[PBEsol] ordered CsMgAuSe0.5S1.5 (No. 8): static dielectric constant κ = 11
[r2SCAN] Pt2RbSe3 (No. 166) (remark: doubtful): static dielectric constant κ = 11
[PBEsol] Rb2TeCl4I2 (No. 87), on the lattice of Cs2TeCl4I2: static dielectric constant κ = 9
[r2SCAN] CdRbSbBr3Cl3 (No. 1): static dielectric constant κ = 12
[r²SCAN+D3(BJ)] ordered Cd0.5Zn0.5S (No. 122): static dielectric constant κ = 9
[r2SCAN] ilmenite-type SnCaO3: static dielectric constant κ = 10 [experiment: SnCaO3 (Pnma): static permittivity 14 (ceramic)]
[r2SCAN] AuBa2O2Cl (No. 166), +1% biaxial strain in the (11-20) plane: static dielectric constant κ = 9
[PBEsol] Sn2Zn2GeO8 (No. 5): static dielectric constant κ = 13
[PBEsol] ordered CuGa0.5Al0.5Se0.5S1.5 (No. 1) (remark: doubtful): static dielectric constant κ = 10
[PBEsol] LuY3Ba4O10 (No. 8), -1% biaxial strain in the (010) plane: static dielectric constant κ = 18
[PBEsol] Sn2BaO3 (No. 15), +0.75% shear strain between [001] and [010]: static dielectric constant κ = 18
[PBEsol] MgAsSe2Br (No. 12) (remark: doubtful): static dielectric constant κ = 25
[PBEsol] Zn2PN3 (Cmc21), +2% biaxial strain in the (010) plane: static dielectric constant κ = 11
[r2SCAN] ordered Zn0.5Hg0.5O (No. 15), -3% biaxial strain in the (001) plane (remark: doubtful): static dielectric constant κ = 14
[PBEsol] ordered Cs0.5K0.5InCl3 (No. 146): static dielectric constant κ = 12
[r2SCAN] SnSr2O2SeS (No. 8): static dielectric constant κ = 17